When a neutral missing Pt atom (site 4 of 4) in HfMn2Pt9 (P4/mmm) (supercell size: 24 atoms) is calculated with r2SCAN, the mean radial displacement of the defect's first coordination shell (positive outward) is -0.029 angstrom and the maximum displacement of a host atom from its unrelaxed position is 0.065 angstrom.
We ran r2SCAN on a neutral missing N atom (site 3 of 3) in Ga6N3P2As (Pm) (supercell size: 24 atoms) and found that its mean radial displacement of the defect's first coordination shell (positive outward) is -0.064 angstrom and its maximum displacement of a host atom from its unrelaxed position is 0.647 angstrom.
We ran r2SCAN on a neutral missing O atom (4-fold site) in BaTa2O6 (P4/mmm) (supercell size: 36 atoms) and found that its mean radial displacement of the defect's first coordination shell (positive outward) is 0.070 angstrom and its maximum displacement of a host atom from its unrelaxed position is 0.114 angstrom.
When a neutral Si vacancy (next to 3 Ge and 1 Si) in SnGe8Si3 (Cm) (24-atom cell) is calculated with r2SCAN (remark: doubtful: a label or description may not fit the structure that was computed), the mean radial displacement of the defect's first coordination shell (positive outward) is -0.576 angstrom.
When a neutral Ru-on-Y antisite defect (12-fold site) in Y6RuGa2 (P31m) (supercell size: 27 atoms) is calculated with r2SCAN, the mean radial displacement of the defect's first coordination shell (positive outward) is -0.207 angstrom and the maximum displacement of a host atom from its unrelaxed position is 0.595 angstrom.
When a neutral missing I atom (next to 1 K, 3 Rb and 2 Tl) in Rb2KTlI4 (P2/m) (supercell size: 32 atoms) is calculated with r2SCAN, the mean radial displacement of the defect's first coordination shell (positive outward) is -0.102 angstrom and the maximum displacement of a host atom from its unrelaxed position is 0.506 angstrom.
When a neutral Ge-on-Au antisite in ZrAuGe2 (P4/mmm) (32-atom cell) is calculated with r2SCAN, the mean radial displacement of the defect's first coordination shell (positive outward) is -0.006 angstrom and the maximum displacement of a host atom from its unrelaxed position is 0.229 angstrom.
When a neutral missing Mg atom in MgZr3C2 (P6_3/mmc) (supercell size: 36 atoms) is calculated with r2SCAN, the mean radial displacement of the defect's first coordination shell (positive outward) is 0.002 angstrom and the maximum displacement of a host atom from its unrelaxed position is 0.033 angstrom.